First-principles data

formula; space group; theory; remark; result
RbSrNbS₄; P2₁/m; r²SCAN+rVV10; elastically unstable; "elastic stiffness constant C11 45.3 GPa; elastic stiffness constant C12 10.4 GPa; elastic stiffness constant C13 15.2 GPa; elastic stiffness constant C22 40.4 GPa; elastic stiffness constant C23 8.3 GPa; elastic stiffness constant C33 36.1 GPa"
AgCu2CoF8; P1; r²SCAN+U+rVV10; -; "elastic stiffness constant C45 -6.3 GPa; elastic stiffness constant C46 7.7 GPa; elastic stiffness constant C56 1.1 GPa"
Ca₄SiP₄; P4̄3n; DFT-r2SCAN; -; "elastic stiffness constant C11 114 GPa; elastic stiffness constant C12 35.1 GPa; elastic stiffness constant C44 38.4 GPa"
Ba₂LaTi₂O₇; I4/mmm; r²SCAN+U; -; "elastic stiffness constant C11 259 GPa; elastic stiffness constant C12 88.5 GPa; elastic stiffness constant C13 77.7 GPa; elastic stiffness constant C33 223 GPa; elastic stiffness constant C44 49.2 GPa; elastic stiffness constant C66 85.7 GPa"
ScNi₅Ga₇; Imm2; DFT-r2SCAN; -; "elastic stiffness constant C11 223 GPa; elastic stiffness constant C12 96.8 GPa; elastic stiffness constant C13 87.4 GPa; elastic stiffness constant C22 238 GPa; elastic stiffness constant C23 84.8 GPa; elastic stiffness constant C33 285 GPa"
Rb₃Pr₃P₄S₁₆; P1̄; r²SCAN+rVV10; -; "elastic stiffness constant C44 11.7 GPa; elastic stiffness constant C55 14.1 GPa; elastic stiffness constant C66 9.3 GPa; elastic stiffness constant C14 3.7 GPa; elastic stiffness constant C15 -0.2 GPa; elastic stiffness constant C16 0.0 GPa"
Ba₂MgAsP; Cmc2₁; r²SCAN+rVV10; -; "elastic stiffness constant C44 20.8 GPa; elastic stiffness constant C55 32.7 GPa; elastic stiffness constant C66 30.4 GPa"
AgCu₂AlSe₄; I4̄2m; DFT-r2SCAN; -; "elastic stiffness constant C11 74.7 GPa; elastic stiffness constant C12 68.4 GPa; elastic stiffness constant C13 61.1 GPa; elastic stiffness constant C33 74.9 GPa; elastic stiffness constant C44 16.7 GPa; elastic stiffness constant C66 25.4 GPa"
Mg₅Zn₂; C2/c; DFT-r2SCAN; elastically unstable; "elastic stiffness constant C11 54.6 GPa; elastic stiffness constant C12 27.8 GPa; elastic stiffness constant C13 30.3 GPa; elastic stiffness constant C22 62.4 GPa; elastic stiffness constant C23 36.0 GPa; elastic stiffness constant C33 90.8 GPa"
Y2Pt9Al; Cmmm; DFT-r2SCAN; -; "elastic stiffness constant C44 43.3 GPa; elastic stiffness constant C55 80.3 GPa; elastic stiffness constant C66 66.4 GPa"
Ni₂IrPdAl₄; R3̄m; DFT-r2SCAN; -; "elastic stiffness constant C11 317 GPa; elastic stiffness constant C12 140 GPa; elastic stiffness constant C13 114 GPa; elastic stiffness constant C33 333 GPa; elastic stiffness constant C44 64.9 GPa; elastic stiffness constant C14 -35.3 GPa"
Ti8Se3; C2/m; DFT-r2SCAN; -; "elastic stiffness constant C11 211 GPa; elastic stiffness constant C12 87.3 GPa; elastic stiffness constant C13 73.4 GPa; elastic stiffness constant C22 197 GPa; elastic stiffness constant C23 92.2 GPa; elastic stiffness constant C33 205 GPa"
Y₈PdGa₂; C2/m; DFT-r2SCAN; -; elastic stiffness constant C46 5.0 GPa
Ni₂Pt₂Cu₃; C2/m; DFT-r2SCAN; -; "elastic stiffness constant C11 307 GPa; elastic stiffness constant C12 171 GPa; elastic stiffness constant C13 140 GPa; elastic stiffness constant C22 255 GPa; elastic stiffness constant C23 172 GPa; elastic stiffness constant C33 290 GPa"
Y6Sn2SbSe3; C2/m; r²SCAN+rVV10; -; "elastic stiffness constant C44 65.3 GPa; elastic stiffness constant C55 33.5 GPa; elastic stiffness constant C66 33.9 GPa; elastic stiffness constant C15 14.5 GPa; elastic stiffness constant C25 -8.0 GPa; elastic stiffness constant C35 -7.8 GPa"
VP₂O₇; Fdd2; r²SCAN+U; -; "elastic stiffness constant C44 27.3 GPa; elastic stiffness constant C55 40.0 GPa; elastic stiffness constant C66 46.3 GPa"